{"formula": "Ti3Mo3C2P4", "sg": "P-3m1", "case": "neutral Ti interstitial, 48-atom cell, from the pure elements", "xc": "DFT-LDA", "remark": "doubtful: it includes the strain energy of another functional's geometry", "formation enthalpy [eV]": 2.42}
{"formula": "(11-20) ordered Ga0.4Al0.6As surface", "sg": "Cm", "case": "4.0 Å thick film", "xc": "DFT-LDA", "electron affinity [eV]": 3.72}
{"formula": "ordered WGe0.5Si1.5", "sg": "Amm2", "xc": "DFT (PBEsol)", "remark": "doubtful: it includes the strain energy of another functional's geometry", "ΔHf [eV/atom]": -0.31}
{"formula": "InSc3N4", "sg": "Pmm2, orthorhombic", "case": "Hg dopant on a Sc site (site 3 of 3), +2% biaxial strain in the (001) plane ({10-10} of the parent hexagonal lattice), 1 in 12 substituted", "xc": "DFT (PBE)", "remark": "doubtful: the moment doesn't fit the electron count, so bands are partly filled on this k-mesh", "net spin magnetic moment per cell [μB]": 0.703, "largest local magnetic moment (spin contribution) [μB]": 0.151}
{"formula": "LaRhGe3", "sg": "I4mm", "xc": "DFT-LDA", "remark": "doubtful: it includes the strain energy of another functional's geometry", "ΔHf [eV/atom]": -0.80}
{"formula": "BaSrZrTiO6", "sg": "Pm", "xc": "rigid-ion Morse (force field)", "remark": "doubtful", "compression modulus [GPa]": 172}
{"formula": "FeAl", "case": "(110) film, about 8 Å thick", "xc": "DFT (PBEsol)", "electronic density of states near the Fermi level (within about 0.2 eV) [states/eV per atom]": 0.977, "spin polarization ratio near the Fermi energy [%]": -58.74, "largest local magnetic moment (spin contribution) [μB]": 2.140}
{"formula": "ordered TaSe1.5S0.5", "sg": "P3m1", "xc": "rev-vdW-DF2", "ΔHf [eV/atom]": -0.91}
{"formula": "silicon diselenide (SiSe2)", "sg": "P21/c", "case": "Cl_Se defect (site 1 of 4), doped with 6.25% chlorine", "xc": "PBE+D3(BJ)", "net spin magnetic moment per cell [μB]": 1, "largest local magnetic moment (spin contribution) [μB]": 0.229}
{"formula": "Al", "case": "(311) film, about 11 Å thick, with In for the outermost Al", "xc": "RPBE", "remark": "doubtful", "vacuum work function [eV]": 3.57}
{"formula": "Sc4Ir7Si6", "sg": "Im-3m", "case": "neutral Sc-on-Si antisite, 34-atom cell", "xc": "r2SCAN meta-GGA", "electronic density of states near the Fermi level (within about 0.4 eV) [states/eV per atom]": 0.406}
{"formula": "Si4GeC3", "sg": "P-43m", "case": "neutral C_Si defect, 32 atoms per supercell", "xc": "PBE+D3(BJ)", "remark": "doubtful", "electronic density of states near the Fermi level (within about 0.4 eV) [states/eV per atom]": 0.108}
{"formula": "(100) Ga3AsSb2 surface", "sg": "I-4m2", "case": "4.2 Å thick film", "xc": "SCAN", "remark": "doubtful: it includes the strain energy of another functional's geometry", "surface formation energy [J/m²]": 0.50}
{"formula": "zinc oxide (ZnO)", "sg": "F-43m", "case": "(110)-oriented surface, 11.3 Å thick film", "xc": "HSE06@PBE", "calculated direct band gap [eV]": 2.716, "lab value": "bulk ZnO (zinc blende, F-43m): band gap 3.27 eV"}
{"formula": "Li6CoCl8", "sg": "I4/mmm", "case": "Zn_Li defect, substitution level 1/12", "xc": "DFT (PBEsol)", "remark": "doubtful", "electronic density of states near the Fermi level (within about 0.4 eV) [states/eV per atom]": 0.172, "spin polarization ratio near the Fermi energy [%]": -99.90}
{"formula": "Ge5Si7", "sg": "P3m1", "case": "neutral Ge vacancy (site 4 of 5), 36-atom cell", "xc": "DFT (PBEsol)", "remark": "doubtful", "net spin magnetic moment per cell [μB]": 0.169, "largest local magnetic moment (spin contribution) [μB]": 0.012}